Calculated properties

r²SCAN gives Zn<sub>2</sub>Ca<sub>3</sub>P<sub>4</sub> in C2/m, monoclinic (evaluated at temperature T = 300 K) a frequency below which heat is carried in 100 nm grains (50%) of 79 cm-1 and a frequency below which heat is carried in 100 nm grains (90%) of 186 cm-1.

r²SCAN gives Bi<sub>2</sub>NdO<sub>4</sub>Cl in P4/mmm, tetragonal (evaluated at temperature T = 600 K) a frequency below which heat is carried in 100 nm grains (50%) of 67 cm-1 and a frequency below which heat is carried in 100 nm grains (90%) of 337 cm-1.